DFT results

Task: estimate the r2SCAN result for the (1 0 1) surface plane of Fe1 La3 O7 (Cmcm) (top layer half a layer of O, then O and O).
Answer: outer atoms move out from slab middle (O) -0.25 Å

Task: estimate the r2SCAN result for Ba2LaFe3O9 (P-3m1).
Answer: nearest neighbours (Fe–O) 1.92 Å, nearest neighbours (La–O) 2.69 Å and nearest neighbours (Ba–O) 2.78 Å

Q: What does r2SCAN give for the (2 0 -1) surface plane of alpha-zirconium oxyphosphate (C2/m) (top layer O, then O and P, from the bulk band edges)?
A: The electron affinity is 3.30 eV.

Task: estimate the r2SCAN result for the (0 1 1) surface plane of Bi1 Cu1 O3 (Pnma) (top layer half a layer of O, then half a layer of Cu, half a layer of O and Bi).
Answer: surface energy 0.73 J/m²

Q: What does r2SCAN give for the (01-12) surface of Sr3MgTa2O9 (P-3m1) (ending in half a plane of O over SrTaO, from the bulk band edges)?
A: The ionization potential is 5.92 eV.

Q: What does HSE06 give for the (0 1 0) surface plane of Cs1 K1 Mo3 O10 (P-1) (top layer K, then O, from the bulk band edges)?
A: The ionization potential is 6.66 eV.

Task: estimate the r2SCAN result for the (0 1 0) surface plane of wurtzite-stannite Cu2MgSiS4 (top layer 2 S, then 2 Cu).
Answer: tensile surface stress averaged over directions 0.2 N/m

Q: What does DD-RSH-CAM give for interstitial As in zircon-type YAsO4 (I41/amd)?
A: The transition level above valence band (+1/0) is 5.32 eV, the transition level below conduction band (+1/0) is 2.83 eV, the transition level above valence band (0/-1) is 6.24 eV, the transition level below conduction band (0/-1) is 1.91 eV, the transition level above valence band (-1/-3) is 6.61 eV and the transition level below conduction band (-1/-3) is 1.54 eV.